First-principles data

Within HSE06 on r2SCAN+rVV10 geometries, w-Ga₀.₇₅Sc₀.₂₅N with 12.5% O on the anion sublattice and 4.17% compensating vacancies on the cation sublattice (zero stress, one Ga₃₄Sc₁₂N₄₂O₆ SQS supercell, best unconstrained minimum-energy path found for switching 48 f.u.) is found to have a calculated band gap (at the transition state) of 3.41 eV.

the saddle point for the gas-phase RhCl(CO)₂ + H₂O₂ → Rh(OOH)(CO)₂ + HCl protonolysis reaction (singlet PES) was studied in ωB97X-D3(BJ), where its H-Cl distance (forming bond) equals 1.31 Å and its H-Cl Mayer bond order (forming bond) equals 0.89.